Simulation summary

Formula & Symmetry & System & Functional & Remark & Result \\
\hline
H-transfer step from adsorbed AlH2Cl to the Ru(0001) surface, AlH2Cl* → AlHCl* + H* & - & - & harmonic transition-state theory on r2SCAN+rVV10//rev-vdW-DF2 & the same calculation in rev-vdW-DF2 missed its lab check on barriers & log10 of the backward rate constant in s⁻¹ (300 °C, per site at unit coverages) 12.7; log10 of the reaction probability per collision from the gas (300 °C) 0.0 \\
amorphous SiO2 surface with 4.1 OH groups per nm² & - & band of the O-C stretch of CH3 bonded to O (mixed with the bend of OH bonded to Si; skeletal bend at Si bonded to C and three O; 2 modes per cell) at the reacting site after the step O-H* + Si(nPr)(OMe)3 → O-Si(nPr)(OMe)2* + MeOH, simulation cell of 1.5 nm² & r2SCAN+rVV10 & not checked against measurements; one small patch, and a learned potential made the glass; the product may have lower forms & infrared intensity (per cell, field normal to the surface) 77 km/mol \\
vitreous MgSiO3 & - & reaction Si-O + HF → Si-F + H-O of one molecule with one Si-O bond, at one 1.65 Å bond picked for a low transition state, with the attacked Si bonded to 4 O, and the leaving O to 1 Si and 2 Mg at angles of 93° and 113° to the bond, in the product & r2SCAN+rVV10 & a learned potential made the glass; other bonds change too; the molecule splits at another bond first & Bader charge of the attacked Si 3.23 e; Bader charge of the leaving O -1.47 e; Bader charge of the molecule's F -0.90 e; Bader charge of the transferred H 0.62 e \\
wurtzite AlN alloyed with Gd at 8.33% of the cation sites & - & (0001) film, +3% biaxial strain, one Al44Gd4N48 SQS, lowest-barrier unconstrained switching path found, 48 f.u. & r2SCAN+rVV10 & 4f levels left out & volume per cation site (at the transition state) 22.88 Å³; c/a ratio (at the transition state) 1.520; theoretical band gap (at the transition state) 3.5 eV \\
Pd(100) with one Pd atom 1.9 Å below the surface replaced by C & - & optimized geometry has C off its nominal site & RPBE on rescaled rev-vdW-DF2 geometries & the same calculation in rev-vdW-DF2 missed its lab check on pure metals; metastable, as a structure with a displaced host atom lies lower & substitution energy (C taken from gaseous CH4 minus 2 H2, Pd returned to solid Pd) 2.20 eV; segregation energy (from the like site 3.9 Å deep, negative if this site is favored) -0.32 eV \\
wurtzite AlN with Zn on 16.7% of the cation sites and Zr on 16.7% of the cation sites & - & (0001) film at +2% biaxial strain, one quasi-random Al32Zn8Zr8N48 cell, single domain & DFT (PBEsol) & not checked against measurements & elastic constant C11 278 GPa; elastic constant C12 124 GPa; elastic constant C13 117 GPa; elastic constant C33 201 GPa; elastic constant C44 95 GPa \\
hydroxylated HfO2 (monoclinic) (-111), 2.3 terminal + 2.3 bridging OH/nm^2 & - & reaction O-H* + ZrCl4 → O-ZrCl3* + HCl (first ligand exchange), surface supercell of 1.31 nm² & RPBE//r2SCAN+rVV10 & not checked against measurements & reaction energy (from the separated reactants to the separated products) -0.10 eV; reaction energy (from the separated reactants to the adsorbed products, before desorption) -0.08 eV; desorption energy of the gaseous product -0.02 eV \\
gaseous SnF3⁺ & - & singlet, cation of: tin trifluoride & ωB97X-D3(BJ) & - & harmonic wavenumber (mode 1 of 6 in ascending order) 139 cm-1; harmonic wavenumber (mode 2 of 6 in ascending order) 144 cm-1; harmonic wavenumber (mode 3 of 6 in ascending order) 157 cm-1; harmonic wavenumber (mode 4 of 6 in ascending order) 705 cm-1; harmonic wavenumber (mode 5 of 6 in ascending order) 766 cm-1; harmonic wavenumber (mode 6 of 6 in ascending order) 767 cm-1 \\
the gas-phase silylation Nb(CH3)3Cl2 + SiH4 → Nb(SiH3)(CH3)3Cl + HCl & - & - & CCSD(T)//ωB97X-D3(BJ) & not checked against measurements & reaction enthalpy at 298 K 156.4 kJ/mol \\
amorphous phase of In-Ga-Zn-O with 2:1:2 cation stoichiometry & - & Ga atom (bonded to 5 O at 1.89 to 2.08 Å), pristine, quenched model 2 & HSE06 on r2SCAN geometries & such values missed their lab check; a learned potential made the glass & quadrupole coupling C_Q of ⁷¹Ga 14.1 MHz \\
gas-phase reaction AlEt2Cl + H2O → AlEt2(OH) + HCl & - & - & ωB97M(2)//ωB97M-V & not checked against measurements; the saddle lies below the separated products; the reactants first form a complex; the barrier from the reactants' complex may be much higher & activation enthalpy at 298 K (one step, from separated reactants) 1.1 kJ/mol \\
gas-phase dissociative ionization e⁻ + GeCl2(OEt) → GeCl2 + OEt⁺ (rearranged) + 2 e⁻ & - & - & ωB97M-V//ωB97X-D3(BJ) & not checked against measurements & thermochemical threshold energy at 0 K 7.86 eV \\
Si & - & (As_Si + Se_Si) complex, spin-polarized, total moment 0 μB at charge state +1 and 1 μB at charge state 0 & r2SCAN meta-GGA & depends on the cell's size & mass-weighted displacement ΔQ between the charge states (+1/0) 0.62 amu^½ Å; largest displacement of an atom between the charge states (+1/0) 0.05 Å \\
Te_ad on free-standing ML 2H-WTe2 & - & - & dielectric-dependent range-separated hybrid r2SCAN & the defect holds the carrier little better than the perfect sheet does; a charge is only barely stable; such values missed their lab check & transition level above valence band (0/-1) 1.81 eV; transition level below conduction band (0/-1) 0.09 eV; transition level relative to the vacuum level (0/-1) -3.39 eV \\
lanthanum-doped HfO2 in the polar Pca2_1 phase, La on 6.25% of cation sites with compensating V_O on 1.56% of O sites & - & (111) film, -1% biaxial strain, Hf30La2O63 SQS cell, single domain, axis 1 = long axis, axis 3 ∥ P (fluorite reference) & r2SCAN+rVV10 & not checked against measurements & piezoelectric constant d33,f of a clamped film (along its normal) -4.02 pm/V \\
a Si dangling bond (backed by one Ge, one O and one Si) near the interface of HfO2/SiO2 on Si0.75Ge0.25(001) strained to Si & - & 0.6 Å into the Si0.75Ge0.25 from interface 1, the upper (001) face of Si0.75Ge0.25 against SiO2, total charge 0, reaction: Si• + HF → Si-F + H & HISS & one path at one site in one model; the released atom ends up bonded, not free; an end point may not be fully relaxed; not checked against measurements & energy of the transition state relative to the neutral dangling bond alone and HF in the gas 1.12 eV; energy of the final state relative to the neutral dangling bond alone and HF in the gas -0.89 eV; reaction energy from separated reactants to separated products -0.14 eV \\
the reaction Ta(CH3O)* → Ta* + CH3O* on N-terminated ε-TaN(10-11) & - & - & rev-vdW-DF2 & this method missed its lab check & activation barrier from the adsorbed reactant 1.24 eV \\
NiSi (0 0 1) & Pnma & outer planes as cut: Ni/Ni/Si/Si at depths of 0.0/0.7/1.3/2.2 Å, axes: 5.2 × 3.4 × 5.6 Å & RPBE//rev-vdW-DF2 & not checked against measurements & surface energy (at mid-range chemical potentials) 2.4 J/m2 \\
dissociative electron capture by HCl to give Cl + H⁻ in the gas phase & - & - & PBE0-D3(BJ)//ωB97X-D3(BJ) & not checked against measurements & thermochemical threshold energy at 0 K 3.72 eV \\
two-atom system of uncharged W and Re in free space & - & ΔE = E_pair − ΣE_atom, lowest electronic state identified & scalar-relativistic ωB97M-V & not checked against measurements & interaction energy (1 Å apart) 269.7 eV \\
the reaction TaI5(g) + 13/4 SiH4(g) → TaSi2(s) + 5/4 SiI4(g) + 13/2 H2(g) & - & - & ωB97M(2) with measured sublimation enthalpies and rev-vdW-DF2's formation energy of the solid & the same calculation in ωB97M-V missed its lab check & reaction enthalpy at 298 K -1.69 eV \\
amorphous phase of In-Ga-Zn-O with 1:1:4 cation stoichiometry & - & O atom (bonded to 1 Ga and 3 Zn; 2.49 Å from the defect) at an O vacancy holding two H (charge +2; as one H on metal and a hydroxyl; the missing O was bonded to 4 Zn; nearest metals Zn at 2.0 Å, Zn at 2.3 Å, Zn at 2.3 Å, Zn at 2.3 Å and Zn at 3.5 Å) & HSE06 on r2SCAN geometries & such values missed their lab check; a learned potential made the glass & quadrupole coupling C_Q of ¹⁷O 2.95 MHz \\
clean Cu(111) surface & - & MoO2Cl2 adsorbed on a full inhibitor layer of acetic acid (bound by AcOH → C2H3O2* + ½ H2; 6.7 per nm²), less one molecule per cell,, supercell area of 1.48 nm² & optB88-vdW//r2SCAN+rVV10 & not checked against measurements; it binds more strongly between the inhibitors & molecular adsorption energy (negative if bound) -0.70 eV \\
gas-phase dissociation GeCl3(NEtMe)⁺ → GeCl3⁺ + NEtMe & - & - & ωB97M-V//ωB97X-D3(BJ) & not checked against measurements; the ion is at best metastable & dissociation energy at 0 K 3.17 eV \\